DFT results

The (001) surface of Ba4In2O (space group I41/amd) (7.6 Å film) was studied in HISS (remark: doubtful: it includes the strain energy of another functional's geometry), where its surface formation energy equals 0.48 J/m^2.

The (100) surface of Cd4MnS4Se (space group I-4) (13.8 Å film) was studied in r²SCAN, where its surface formation energy equals 0.80 J/m^2.

The (100) facet of SrCuGaSi2 (space group #119) (8.5 Å thick film) was studied in mBEEF (remark: doubtful: it includes the strain energy of another functional's geometry), where its surface formation energy equals 0.77 J/m^2.

The (010) facet of Mg2Cd3S2Se3 (space group #8) (6.3 Å thick film) was studied in HSE, where its surface formation energy equals 0.44 J/m^2.

Within HISS+SOC, the (11-20) facet of WN2 (space group #181) (6.8 Å thick film) (remark: doubtful: it includes the strain energy of another functional's geometry) is found to have a surface formation energy of 2.95 J/m^2.

Within BLYP, the (110) facet of Sc2NbZn (space group #123) (4.3 Å thick film) (remark: doubtful: it includes the strain energy of another functional's geometry) is found to have a surface formation energy of 1.01 J/m^2.

Within HSE12s+SOC, the (100) facet of TaNb2Mo3 (space group #51) (9.1 Å thick film) (remark: doubtful: it includes the strain energy of another functional's geometry) is found to have a surface formation energy of 2.76 J/m^2.

Within LDA, the (110) facet of NbVRu2 (space group #123) (6.2 Å thick film) (remark: doubtful: it includes the strain energy of another functional's geometry) is found to have a surface formation energy of 3.16 J/m^2.

The (010) surface of ScInN2 (space group Pmc21) (6.1 Å film) was studied in PET-OMAD-S (machine-learned potential), where its surface formation energy equals 1.28 J/m^2.

Within rev-vdW-DF2, the (010) facet of SrAgBiSe3 (space group #11) (10.4 Å thick film) (remark: doubtful: it includes the strain energy of another functional's geometry) is found to have a surface formation energy of 0.59 J/m^2.

Within GGA-PBEsol, the (100) surface of GdMn2Si2 (space group I4/mmm) (3.9 Å film) is found to have a surface formation energy of 2.23 J/m^2.

The (010) surface of RbKPt2O4 (space group Amm2) (11.8 Å film) was studied in r2SCAN+rVV10 (remark: doubtful: it includes the strain energy of another functional's geometry), where its surface formation energy equals 0.27 J/m^2.